{"compound": "CaLuAgS3", "space_group": "C2/m", "method": "DFT-r2SCAN", "average electron effective mass [m_e]": 0.43}
{"compound": "SnHf₂La", "space_group": "Cmcm", "method": "DFT-r2SCAN", "ρλ product along the least favorable axis [×10⁻¹⁶ Ω m²]": 103}